Calculated properties

Formula, Functional, Remark, Work function of the parted electrode [eV], Unrelaxed work of separation [J/m²]
CrTi in contact with Al₂O₃, r2SCAN, a learned potential made the glass, 3.57, 3.88